At the r²SCAN+rVV10 shifted to the HSE06 gap level, Ag3I2Cl (space group P3m1) shows a refractive index n (λ → ∞) of 2.08, an electronic dielectric constant of 4.35, an index of refraction n for 589 nm light of 2.23, an optical birefringence (λ → ∞) of 0.011, a Δn(589 nm) of 0.016 and an E_onset (direct absorption, α = 1/μm) of 2.21 eV.